First-principles data

Task: estimate the HSE06-D3(BJ)//r2SCAN+rVV10 result for the etch step (*Si)(*SiH)SiF2 + F2(g) → (*SiH)SiF3 + *SiF (F2 breaking the Si-Si back bond; once the site has reacted with 1 HF) on Si(110), with one H on each top Si atom (1.25 nm² cell) (remark: not checked against measurements).
Answer: relative energy of the product (separated reactants = 0) -8.28 eV

Q: What does RPBE//rev-vdW-DF2 give for the dissociation of adsorbed Si2H6 into adsorbed SiH3SiH2 and H on F-precovered Ru(0001) (11.8 F atoms per nm²) (cell cross-section 1.02 nm^2) (remark: not checked against measurements; it may split as it lands; an adsorbed state may be short-lived)?
A: The Δ_rE for separately adsorbed species is -0.13 eV.

Task: estimate the r2SCAN+rVV10//rev-vdW-DF2 result for SiH2I2(ads) → SiHI2(ads) + H(ads) on RhSi(011) (MnP structure, b < a < c), Si termination, Si precoverage 12.6 nm⁻² (cell cross-section 1.58 nm^2) (remark: not checked against measurements; the search may have missed a lower arrangement of the layer).
Answer: Δ_rE for separately adsorbed species -0.98 eV

Q: What does r2SCAN+rVV10 give for the reaction O-InMe2* + O → O-InOMe* + Me (ligand's substitution by a radical; following O-H* + InMe3 → O-InMe2* + CH4; the grafted In is bonded to one O and one OH of the surface) on hydroxylated cubic bixbyite In2O3(111) with 3.4 bridging OH groups per nm² (periodic surface cell, 1.78 nm²) (remark: not checked against measurements)?
A: The energy of the separated products relative to the separated reactants is -0.65 eV, the reaction energy to the adsorbed product state, referenced to the separated reactants, before desorption is -1.00 eV and the desorption energy of the gas-phase product is 0.35 eV.

Task: estimate the r2SCAN on r2SCAN+rVV10 geometries result for the reaction Si-O + H2S → Si-SH + H-O of one molecule with one Si-O bond in F-doped silicon oxide (SiOF) with 7 at.% F (amorphous Si36F8O68 model) (single typical site: bond length 1.61 Å, Si under attack with 4 O neighbors, departing O with 2 Si neighbors and a bond angle of 168°) (remark: the same calculation in r2SCAN+rVV10 missed its lab check on reaction energies; the glass is a bond-switching model).
Answer: ΔE_r with respect to the isolated gas molecule and the empty glass host (exothermic if < 0) 1.31 eV

Task: estimate the optB88-vdW//rev-vdW-DF2 result for the reaction HfCp(NH)Cl* → Hf(NH)Cl* + (Cp)* on Hf/N-terminated HfN(100) (remark: this method puts whole depositions too far uphill).
Answer: Δ_rE for separately adsorbed species 0.36 eV

Task: estimate the RPBE//rev-vdW-DF2 result for the reaction Al(iPr-amd)* → Al* + iPr-amd* on Al/Cu-terminated η2-CuAl(001) (axes b < c < a) (iPr-amd: N,N'-diisopropylacetamidinate) (remark: this method puts whole depositions too far uphill).
Answer: Δ_rE for separately adsorbed species -0.43 eV

Task: estimate the RPBE//rev-vdW-DF2 result for detachment of CH2CHCH from surface-bound Co(CH2CHCH), with both CH2CHCH and Co staying adsorbed, on Co/Si-terminated CoSi2(110) (remark: this method puts whole depositions too far uphill).
Answer: Δ_rE for separately adsorbed species -0.82 eV